Crystal & System & Theory & Remark & Result \\
\hline
amorphous InGaZnO$_4$ generated with a cooling rate of 3 K/ps & O atom (neighbours Ga at 1.83 Å (which has 5 O), In at 2.08 Å (6 O), In at 2.12 Å (5 O)), undefected host, quenched structure no. 5, broadening width 1 eV, energies corrected to reproduce the experimental peak in ZnO & LAK with a full core hole on r²SCAN geometries & not checked against measurements; a learned potential made the glass & O K-edge XANES peak height (absolute cross section, peak 1 of 3) 0.81 Mb; O K-edge absorption cross section at the 2nd of 3 peaks 0.86 Mb; O K-edge XANES peak cross-section (peak 3 of 3) 0.79 Mb \\
amorphous In-Zn oxide (In:Zn = 1:2) & O atom (bonded to 2 In and 2 Zn at 1.95 to 2.31 Å), defect-free, quenched sample 3 & HSE06 on r²SCAN geometries & such values missed their lab check; a learned potential made the glass & ¹⁷O quadrupolar coupling constant C_Q 2.66 MHz \\
orthorhombic Hf$_{0.5}$Zr$_{0.5}$O$_2$ (Pbcn, nonpolar) doped with 6.25 cation% La and 3.12 anion% Cl & σ = 0, single SQS configuration, Hf$_{15}$Zr$_{15}$La$_2$O$_{62}$Cl$_2$ & DFT-PBEsol & not checked against measurements & pseudocubic lattice parameter, shortest axis 5.043 Å; intermediate-length cell edge in the pseudocubic setting 5.231 Å; length of the longest pseudocubic cell edge 5.615 Å \\
added fluorine atom in amorphous Ti$_{42}$C$_{17}$N$_{41}$ & one cell, migration-limiting saddle on the easiest endless route, neighbours Ti 1.97 Å, Ti 2.23 Å, N 2.37 Å, zero-point energy not included & DFT-r2SCAN & not checked against measurements; for H in metallic glasses such barriers are mostly above the measured ones; a learned potential made the glass & permeability activation energy E$_Φ$ per atom referenced to F$_2$(g) -1.95 eV; activation energy for diffusion 2.61 eV \\